First-principles data

rutile GeO2 (P42/mnm), Cr on Ge's site, charge 0, spin 1, about D2h symmetry, nucleus: Ge with 6 O at 1.88 to 1.92 Å, 3.43 Å from the atom with the most spin, mean of 4 alike by PBEsol on HSE06 geometries => C$_Q$(⁷³Ge) 15.0 MHz, atomic spin population (Voronoi partitioning) 0.003 electrons